{"formula": "monoclinic gallia", "case": "Te atom occupying an O lattice site, O sublattice position coordinated by 3 Ga atoms, mean separation 1.91 Å, total spin magnetization 0 μB (charge state +6), 1 μB (charge state +5), metastable state of the +6 defect", "xc": "DFT-r2SCAN", "remark": "it has rearranged away from the named sites; the same atoms are lower as another defect; one charge is never the lowest (negative U); an unsure charge correction; this method missed its lab check", "E(5+/6+) - E_VBM [eV]": 0.53, "E_CBM - E(5+/6+) [eV]": 2.49}
{"formula": "In interstitial in a-Si4O5N2", "case": "lowest-energy site per supercell, averaged over supercells", "xc": "r2SCAN+rVV10 on r2SCAN geometries", "remark": "not checked against measurements; a learned potential made the glass", "E(+/2+) - E_VBM [eV]": 0.06}
{"formula": "ScAl7N8", "sg": "Cm", "case": "Sb on Sc's site, an ordered alloy", "xc": "G0W0@r2SCAN + r2SCAN relaxation energies", "remark": "the host's gap may be too narrow; not converged with the cell's size; not checked against measurements", "E(-/0) - E_VBM [eV]": 5.16}
{"formula": "indium gallium zinc oxide", "sg": "P2/m", "case": "O self-interstitial, ordered-cation model, ground-state structure for each q", "xc": "DFT-r2SCAN", "remark": "not checked against measurements", "E(2-/0) - E_VBM [eV]": 1.71, "pressure derivative of the (0/-2) level position above the valence-band maximum [meV/GPa]": -16, "pressure coefficient of the (0/-2) transition level relative to the conduction band, as depth below the CBM [meV/GPa]": 35}
{"formula": "Mo interstitial in a-GeSe2", "case": "lowest-energy site per supercell, averaged over supercells", "xc": "DFT-r2SCAN", "remark": "not checked against measurements; a learned potential made the glass; the guest binds to a flaw of the glass in some cells; charge or spin leaves the guest in some cells; inside a band", "E(2+/3+) - E_VBM [eV]": -0.62}
{"formula": "C", "sg": "Fd-3m", "case": "Nb on C's site, in its lowest form at each charge", "xc": "DFT-HSE06", "E(-/0) - E_VBM [eV]": 3.69, "pressure derivative of the (0/-1) level position above the valence-band maximum [meV/GPa]": 2, "pressure coefficient of the (0/-1) transition level relative to the conduction band, as depth below the CBM [meV/GPa]": 3}
{"formula": "an extra In atom in amorphous Si2N2O", "case": "mean over cells' lowest sites", "xc": "r2SCAN+rVV10 on r2SCAN geometries", "remark": "not checked against measurements; a learned potential made the glass; the guest binds to a flaw of the glass in some cells; inside a band", "E(2+/3+) - E_VBM [eV]": -0.44, "E(+/2+) - E_VBM [eV]": -0.02}
{"formula": "interstitial O in amorphous In-Ga-O with an In/Ga atomic ratio of 1/2", "case": "site that at defect charge 0 hosts a peroxo group, with two O–Ga bonds of 1.91 and 1.94 Å from one O and two of 1.99 and 2.03 Å from the other", "xc": "DFT-HSE06", "remark": "a learned potential made the glass; not checked against measurements, and a related check on crystals missed; one site in one model", "E(2-/0) - E_VBM [eV]": 1.96}
{"formula": "4H-carborundum", "case": "Zr atom occupying a C lattice site, 2a site, CN = 4 (Si), d_avg = 1.89 Å", "xc": "G0W0@r2SCAN + r2SCAN relaxation energies", "remark": "less sure for a partly filled d or f shell; the host's gap may be too narrow; not converged with the cell's size; not checked against measurements", "E(+/2+) - E_VBM [eV]": 1.78, "E(0/+) - E_VBM [eV]": 2.59}
{"formula": "B-tantalum(V) oxide", "sg": "C2/c", "case": "Pt atom occupying a Ta lattice site", "xc": "DFT-HSE06", "remark": "spin-orbit coupling matters here, and is left out; less sure for a partly filled d or f shell; the host's gap is unsure", "E(0/2+) - E_VBM [eV]": 0.84, "E_CBM - E(0/2+) [eV]": 3.92, "E(-/0) - E_VBM [eV]": 1.44, "E_CBM - E(-/0) [eV]": 3.32}
{"formula": "α-quartz SiO2", "sg": "P3221", "case": "Mg on Si's site, net spin 0 μB at charge 0 and 1 μB at charge -1", "xc": "DFT-r2SCAN", "remark": "it has rearranged away from the named sites; the spin is unsure; this method missed its lab check", "E(-/0) - E_VBM [eV]": 0.81, "E_CBM - E(-/0) [eV]": 5.80}
{"formula": "wurtzite AlN", "sg": "P63mc", "case": "interstitial Pt", "xc": "DFT-HSE06", "remark": "a lower state may be missing; spin-orbit coupling matters here, and is left out; less sure for a partly filled d or f shell; the host's gap may be too narrow; this method missed its lab check", "E(3+/4+) - E_VBM [eV]": 0.45, "E_CBM - E(3+/4+) [eV]": 5.15, "E(+/3+) - E_VBM [eV]": 1.04, "E_CBM - E(+/3+) [eV]": 4.55, "E(0/+) - E_VBM [eV]": 1.82, "E_CBM - E(0/+) [eV]": 3.78}
{"formula": "rutile magnesium difluoride", "case": "Li atom occupying a Mg lattice site", "xc": "DD-RSH-CAM", "remark": "a lower state may be missing; the host's gap may be too wide; this method missed its lab check", "E(0/+) - E_VBM [eV]": 3.32, "E_CBM - E(0/+) [eV]": 10.89, "E(-/0) - E_VBM [eV]": 4.48, "E_CBM - E(-/0) [eV]": 9.72}
{"formula": "one extra Ca atom in amorphous SiC:H containing 42% H", "case": "lowest-energy site per supercell, averaged over supercells", "xc": "DFT-r2SCAN", "remark": "not checked against measurements; the glass is a bond-switching model; a charge between them is left out, as it didn't stay on the guest", "E(0/2+) - E_VBM [eV]": 1.00}
{"formula": "zinc-blende boron monophosphide", "sg": "F-43m", "case": "W interstitial", "xc": "DFT-HSE06", "remark": "a lower state may be missing; spin-orbit coupling matters here, and is left out; less sure for a partly filled d or f shell; a charge may not be stable; this method missed its lab check", "E(+/2+) - E_VBM [eV]": 0.25, "E_CBM - E(+/2+) [eV]": 1.71}
{"formula": "a vacancy of Zr in free-standing monolayer 1T-ZrS2", "xc": "r2SCAN+rVV10", "remark": "one charge is never the lowest in HSE06 (negative U); such values missed their lab check", "E(+/2+) - E_VBM [eV]": 0.19, "E_CBM - E(+/2+) [eV]": 1.34, "absolute (+2/+1) transition level (vacuum level = 0) [eV]": -6.61, "E(0/+) - E_VBM [eV]": 0.02, "E_CBM - E(0/+) [eV]": 1.51, "absolute (+1/0) transition level (vacuum level = 0) [eV]": -6.78}
{"formula": "cubic zinc telluride", "case": "O interstitial", "xc": "DD-RSH-CAM", "remark": "a lower state may be missing; spin-orbit coupling matters here, and is left out; this method missed its lab check", "E(2-/0) - E_VBM [eV]": 1.40, "E_CBM - E(2-/0) [eV]": 1.41}
{"formula": "hexagonal gallium mononitride", "case": "Pt atom occupying a Ga lattice site", "xc": "G0W0@r2SCAN + r2SCAN relaxation energies", "remark": "spin-orbit coupling matters here, and is left out; less sure for a partly filled d or f shell; a charge may not be stable; an unsure finite-size correction; the host's gap may be too narrow; not converged with the cell's size; not checked against measurements", "E(2+/3+) - E_VBM [eV]": -0.02}
{"formula": "ferroelectric lithium metaniobate", "case": "Hf atom occupying a Nb lattice site", "xc": "DD-RSH-CAM", "remark": "spin-orbit coupling matters here, and is left out; less sure for a partly filled d or f shell; this method missed its lab check", "E(-/3+) - E_VBM [eV]": 1.97, "E_CBM - E(-/3+) [eV]": 4.32}
{"formula": "Cu2O", "sg": "Pn-3m", "case": "Pt on Cu's site", "xc": "G0W0@r2SCAN + r2SCAN relaxation energies", "remark": "spin-orbit coupling matters here, and is left out; less sure for a partly filled d or f shell; not converged with the cell's size; not checked against measurements", "E(-/0) - E_VBM [eV]": 1.02}
{"formula": "sulfur occupying one tungsten site in a single layer of 2H-WS2 in vacuum with both in-plane lattice constants reduced by 2%", "xc": "dielectric-dependent range-separated hybrid r2SCAN", "remark": "such values missed their lab check", "E(0/+) - E_VBM [eV]": 0.55, "E_CBM - E(0/+) [eV]": 2.57, "absolute (+1/0) transition level (vacuum level = 0) [eV]": -5.81, "E(-/0) - E_VBM [eV]": 1.84, "E_CBM - E(-/0) [eV]": 1.28, "absolute (0/-1) transition level (vacuum level = 0) [eV]": -4.52}
{"formula": "cubic gallium(III) antimonide", "case": "Ti atom occupying a Ga lattice site", "xc": "r2SCAN+rVV10 with HSE06 band edges", "remark": "an unsure finite-size correction; spin-orbit coupling matters here, and is left out; less sure for a partly filled d or f shell; this method missed its lab check", "E(0/+) - E_VBM [eV]": 0.16, "E_CBM - E(0/+) [eV]": 0.72, "E(-/0) - E_VBM [eV]": 0.59, "E_CBM - E(-/0) [eV]": 0.28}
{"formula": "2H-MoS2", "sg": "P63/mmc", "case": "Li on Mo's site", "xc": "DD-RSH-CAM", "remark": "a lower state may be missing", "E(2-/-) - E_VBM [eV]": 0.88, "E_CBM - E(2-/-) [eV]": 0.58}
{"formula": "YAl3N4", "sg": "Cm", "case": "B on N's site, an ordered alloy, on the 2a site with 2 Al + 2 Y neighbours at a mean 1.99 Å", "xc": "DFT-HSE06", "remark": "the host's gap may be too narrow", "E(2+/4+) - E_VBM [eV]": 0.93, "E_CBM - E(2+/4+) [eV]": 2.81, "E(-/0) - E_VBM [eV]": 3.55, "E_CBM - E(-/0) [eV]": 0.19}
{"formula": "N on S's site in free-standing monolayer GeS (puckered)", "xc": "r2SCAN+rVV10 with spin–orbit coupling", "remark": "such values missed their lab check", "E(0/+) - E_VBM [eV]": -0.18, "E_CBM - E(0/+) [eV]": 2.13, "absolute (+1/0) transition level (vacuum level = 0) [eV]": -5.51, "E(-/0) - E_VBM [eV]": 0.71, "E_CBM - E(-/0) [eV]": 1.25, "absolute (0/-1) transition level (vacuum level = 0) [eV]": -4.63}
{"formula": "alpha-trisilicon tetranitride", "sg": "P31c", "case": "Au interstitial", "xc": "DD-RSH-CAM", "remark": "a lower state may be missing; spin-orbit coupling matters here, and is left out; less sure for a partly filled d or f shell; the carriers may be the host's own; a charge may not be stable; this method missed its lab check", "E(3-/-) - E_VBM [eV]": 6.55, "E_CBM - E(3-/-) [eV]": 0.71}
{"formula": "hexagonal boron nitride", "case": "Mo atom occupying a B lattice site", "xc": "G0W0@r2SCAN + r2SCAN+rVV10 relaxation energies", "remark": "less sure for a partly filled d or f shell; a charge may not be stable; the host's gap may be too narrow; not converged with the cell's size; not checked against measurements", "E(2-/-) - E_VBM [eV]": 5.68}
{"formula": "monoclinic zirconium oxide", "sg": "P21/c", "case": "Si atom occupying an O lattice site, 4e site, 3 Zr + 1 O neighbors, mean distance 2.21 Å", "xc": "DFT-HSE06", "remark": "an unsure finite-size correction; the host's gap may be too narrow", "E(4+/6+) - E_VBM [eV]": 2.99, "E_CBM - E(4+/6+) [eV]": 2.28}
{"formula": "substitutional P on the Se site in freestanding 2H-WSe2 monolayer", "xc": "r2SCAN+rVV10", "remark": "such values missed their lab check", "E(-/0) - E_VBM [eV]": 0.47, "E_CBM - E(-/0) [eV]": 1.24, "absolute (0/-1) transition level (vacuum level = 0) [eV]": -4.88}
{"formula": "an adatom of Sb on free-standing monolayer 2H-MoSe2", "xc": "r2SCAN+rVV10", "remark": "such values missed their lab check", "E(0/+) - E_VBM [eV]": 0.35, "E_CBM - E(0/+) [eV]": 1.22, "absolute (+1/0) transition level (vacuum level = 0) [eV]": -5.23, "E(-/0) - E_VBM [eV]": 1.71, "E_CBM - E(-/0) [eV]": -0.14, "absolute (0/-1) transition level (vacuum level = 0) [eV]": -3.87}
{"formula": "diamond cubic elemental silicon", "sg": "Fd-3m", "case": "substitutional Ni atom", "expt.": "Si (Fd-3m): defect level above the valence band = 0.18 eV (single crystal, for Ni, acceptor)", "xc": "G0W0@r2SCAN + r2SCAN relaxation energies", "remark": "less sure for a partly filled d or f shell; not converged with the cell's size; not checked against measurements", "E(-/0) - E_VBM [eV]": 0.79}
{"formula": "cubic yttrium(III) oxide", "case": "Ca atom occupying an Y lattice site, 8a site, CN = 6 (O), d_avg = 2.28 Å", "xc": "DFT-HSE06", "remark": "a lower state may be missing; a charge may not be stable; the host's gap may be too narrow; not checked against measurements", "E(-/0) - E_VBM [eV]": 0.62, "E_CBM - E(-/0) [eV]": 5.03}